We ran PW91 on intermetallic Co3Cu in Pmmm, no. 47 and found that its density of states within about 0.2 eV of the Fermi level is 1.086 states/eV per atom, its mean Fermi velocity is 2.837 10⁵ m/s, its spin polarisation near the Fermi level is -72.71 % and its largest spin moment on one atom is 1.647 μB.
We ran PBE on YSc3InN5 (yttrium scandium indium nitride) in Cmcm, no. 63 (remark: doubtful) and found that its hole mass (harmonic mean over directions) is 0.431 m_e.